r2SCAN on HSE06 geometries run on wurtzite AlN (P63mc), Na on Al's site, charge +1, spin 3/2, about C3v symmetry, nucleus: Al with 4 N at 1.87 to 1.88 Å, 1.88 Å from the atom with the most spin, mean of 6 alike (remark: the isotropic part lacks core polarization) finished: isotropic ²⁷Al HFCC = -8.94 MHz, ²⁷Al dipolar hyperfine coupling b (A∥ = a_iso + 2b) = 0.24 MHz